We ran HSE on MgCN2 in R-3m and found that its calculated band-gap energy is 5.05 eV. We ran r²SCAN on Ba2MgSn6 in P-3m1 and found that its calculated band-gap energy is 0.00 eV. We ran HSE on Ca2Bi2Se5 in P-3m1 and found that its calculated band-gap energy is 1.81 eV. When Pb7MgAl16Te32 in I422 is calculated with HSEsol, the calculated band-gap energy is 1.51 eV. When smithsonite (zinc(II) carbonate) is calculated with DD-r2SCANH with spin-orbit coupling, the calculated band-gap energy is 7.71 eV. We ran HSE on Ca12PtV7O32 in P1 and found that its calculated band-gap energy is 2.06 eV. We ran HSE on Hf14ZrOsO32 in P1 and found that its calculated band-gap energy is 2.69 eV. When rubidium hexafluoroantimonate in R-3 is calculated with DD-r2SCANH with spin-orbit coupling, the calculated band-gap energy is 11.84 eV.